First-principles data

1. HoMnPS (space group P4/nmm): r²SCAN+rVV10 crystal density 5.53 g/cm³, ΔE vs. competing phases 140 meV per atom, DOS at the Fermi level 0.20 per eV per atom